Formula & Space group & Case & Theory & Computed band gap [eV] \\
\hline
Al$_{3}$P$_{2}$As & I-4m2 & - & GGA-PBEsol & 1.35 \\
Ga$_{6}$AlAsSb$_{6}$ & Imm2 & -0.5% uniaxial strain along [100] & r2SCAN meta-GGA & 0.58 \\